Computed values

When rhombohedral KLi6IrO6 (space group R-3m) is calculated with OFR2, the density of states within about 0.4 eV of the Fermi level is 0.294 states/eV per atom, the spin polarisation near the Fermi level is -80.61 % and the largest spin moment on one atom is 1.141 μB. When monoclinic PdAgCu4Sn2 (space group Pm) is calculated with r2SCAN+SOC, the density of states within about 0.4 eV of the Fermi level is 0.298 states/eV per atom. When tetragonal ScPt5Si (space group P4/mmm) is calculated with r2SCAN, the density of states within about 0.4 eV of the Fermi level is 0.323 states/eV per atom. When a Lu-on-Zr substitution (site 2 of 2) in monoclinic Zr2Nb2WC5 (space group Cm) (1 out of 6) is calculated with r2SCAN+SOC, the density of states within about 0.4 eV of the Fermi level is 0.293 states/eV per atom. When a Zn-on-Al substitution in tetragonal LaScAl2 (space group P4/mmm) (5% Zn doping) is calculated with LDA, the density of states within about 0.4 eV of the Fermi level is 0.630 states/eV per atom. We ran MS-PBEl on tetragonal VMo4Si10 (space group I4/mmm) and found that its density of states within about 0.4 eV of the Fermi level is 0.201 states/eV per atom. When a Cd-on-Bi substitution in hexagonal Zr2BiAs (space group P6_3/mmc) (1 out of 8) is calculated with LDA, the density of states within about 0.4 eV of the Fermi level is 0.470 states/eV per atom. We ran PBEsol on a Bi-on-Sn substitution in tetragonal NbMoSn4 (space group I4/mcm) (1 out of 16) and found that its density of states within about 0.4 eV of the Fermi level is 0.586 states/eV per atom. When a vanadium-on-Ti substitution (site 2 of 2) in orthorhombic HfTi2RuO8 (space group Pmmm) (1 out of 6) is calculated with HSE06 (remark: not the ground state), the density of states within about 0.4 eV of the Fermi level is 0.001 states/eV per atom, the net spin moment of the cell is 7 μB and the largest spin moment on one atom is 1.307 μB. When monoclinic Zr2HfMoC4 (space group P2/m) is calculated with rMS-RPBEl, the density of states within about 0.4 eV of the Fermi level is 0.343 states/eV per atom. We ran HSE06+D3(BJ) on a neutral Te vacancy (site 3 of 3) in Hf2Zr2S5Te3 (space group P1) (24-atom cell) and found that its density of states within about 0.4 eV of the Fermi level is 0.192 states/eV per atom. We ran r2SCAN on WPt6Ni (space group P4/mmm) and found that its density of states within about 0.4 eV of the Fermi level is 0.777 states/eV per atom.